Q: What does r2SCAN give for orthorhombic VMoRhPt (Pmmm)?
A: The elastic constant (C44) is 183 GPa, the elastic constant (C55) is 178 GPa and the elastic constant (C66) is 239 GPa.

Q: What does r2SCAN give for tetragonal Sr₂YRh₄Sb₃ (P4̄m2)?
A: The elastic constant (C11) is 138 GPa, the elastic constant (C12) is 62.8 GPa, the elastic constant (C13) is 85.4 GPa, the elastic constant (C33) is 146 GPa, the elastic constant (C44) is 29.7 GPa and the elastic constant (C66) is 39.3 GPa.